When Ta3W2Au4 (No. 139) is calculated with r2SCAN meta-GGA, the modulus of rigidity (G) is 63 GPa and the modulus of elasticity in tension is 171 GPa. When SrCa2GeS4 (No. 6) is calculated with r2SCAN meta-GGA, the modulus of rigidity (G) is 30 GPa and the modulus of elasticity in tension is 75 GPa. When LiRuAl2 (P4/mmm) is calculated with DFT (PBEsol), the modulus of rigidity (G) is 82 GPa and the modulus of elasticity in tension is 195 GPa. When Mg3Pd13Si2 (P4/mmm) is calculated with DFT (PBEsol), the modulus of rigidity (G) is 53 GPa and the modulus of elasticity in tension is 142 GPa. We ran r2SCAN meta-GGA on Y4Rh3Pt9 (No. 139) and found that its modulus of rigidity (G) is 80 GPa and its modulus of elasticity in tension is 210 GPa. When ScGa2Al (No. 123) is calculated with r2SCAN meta-GGA, the modulus of rigidity (G) is 58 GPa and the modulus of elasticity in tension is 142 GPa. When Ru3Ga (No. 194) is calculated with r2SCAN meta-GGA, the modulus of rigidity (G) is 30 GPa and the modulus of elasticity in tension is 88 GPa. We ran r2SCAN meta-GGA on In3GaS6 (No. 141) and found that its modulus of rigidity (G) is 27 GPa and its modulus of elasticity in tension is 70 GPa. We ran r2SCAN meta-GGA on BaPd2Sn (No. 62) and found that its modulus of rigidity (G) is 22 GPa and its modulus of elasticity in tension is 60 GPa. We ran r2SCAN meta-GGA on Pt3InSn5 (No. 15) and found that its modulus of rigidity (G) is 34 GPa and its modulus of elasticity in tension is 93 GPa. When Ge4Se7F2 (No. 20) is calculated with r²SCAN+rVV10, the modulus of rigidity (G) is 10 GPa and the modulus of elasticity in tension is 25 GPa. We ran r²SCAN+rVV10 on GaGeTe (R-3m) and found that its modulus of rigidity (G) is 23 GPa and its modulus of elasticity in tension is 56 GPa. We ran r2SCAN meta-GGA on CaHf2SiO7 (No. 63) and found that its modulus of rigidity (G) is 132 GPa and its modulus of elasticity in tension is 331 GPa. When Ba5Ag2As2S (C2/m) is calculated with r²SCAN+rVV10, the modulus of rigidity (G) is 13 GPa and the modulus of elasticity in tension is 35 GPa. When LiBi7Ni3SeO24 (P2) is calculated with r²SCAN+U, the modulus of rigidity (G) is 62 GPa and the modulus of elasticity in tension is 162 GPa. When Hf4Zr2Sn3N4 (No. 156) is calculated with r2SCAN meta-GGA, the modulus of rigidity (G) is 102 GPa and the modulus of elasticity in tension is 253 GPa. When Ni2IrPt (No. 166) is calculated with r2SCAN meta-GGA, the modulus of rigidity (G) is 124 GPa and the modulus of elasticity in tension is 320 GPa. We ran r2SCAN meta-GGA on Cr4AlB4 (No. 71) and found that its modulus of rigidity (G) is 215 GPa and its modulus of elasticity in tension is 498 GPa. We ran r2SCAN meta-GGA on RhIr6 (R-3) and found that its modulus of rigidity (G) is 230 GPa and its modulus of elasticity in tension is 571 GPa. We ran r2SCAN meta-GGA on LaAlN2 (No. 62) and found that its modulus of rigidity (G) is 53 GPa and its modulus of elasticity in tension is 139 GPa. We ran r²SCAN+U on LiNi16IrO18 (No. 162) and found that its modulus of rigidity (G) is 93 GPa and its modulus of elasticity in tension is 242 GPa. When V4Mo3Tc (I4/mmm) is calculated with r2SCAN meta-GGA, the modulus of rigidity (G) is 89 GPa and the modulus of elasticity in tension is 238 GPa. We ran r2SCAN meta-GGA on Al2SiO5 (No. 12) and found that its modulus of rigidity (G) is 121 GPa and its modulus of elasticity in tension is 297 GPa. In the lab, Al2SiO5 (sillimanite, Pnma) shows a shear modulus of 92.86 GPa (single crystal, isotropic average) and a Young's modulus of 235.9 GPa. When Rb2NaLiCa4I12 (P21/c) is calculated with r²SCAN+rVV10, the modulus of rigidity (G) is 8 GPa and the modulus of elasticity in tension is 21 GPa. We ran r²SCAN+rVV10 on GeSbO3(AsO4) (No. 2) and found that its modulus of rigidity (G) is 34 GPa and its modulus of elasticity in tension is 87 GPa. We ran r²SCAN+U on PbVO4 (No. 15) and found that its modulus of rigidity (G) is 26 GPa and its modulus of elasticity in tension is 67 GPa. We ran r2SCAN meta-GGA on NaZr2S3 (P-3m1) and found that its modulus of rigidity (G) is 45 GPa and its modulus of elasticity in tension is 112 GPa. We ran r2SCAN meta-GGA on Cd15Zn16HfSiTe31 (Cm) and found that its modulus of rigidity (G) is 17 GPa and its modulus of elasticity in tension is 46 GPa. When Nb2MnCo5B2 (No. 127) is calculated with r2SCAN meta-GGA, the modulus of rigidity (G) is 139 GPa and the modulus of elasticity in tension is 348 GPa. We ran r2SCAN meta-GGA on Fe8AuB8 (No. 71) and found that its modulus of rigidity (G) is 144 GPa and its modulus of elasticity in tension is 360 GPa. We ran r2SCAN meta-GGA on YZrSiAsS2 (P4/nmm) and found that its modulus of rigidity (G) is 69 GPa and its modulus of elasticity in tension is 170 GPa. We ran r2SCAN meta-GGA on Hf5FeSb2 (I4/mcm) and found that its modulus of rigidity (G) is 58 GPa and its modulus of elasticity in tension is 149 GPa.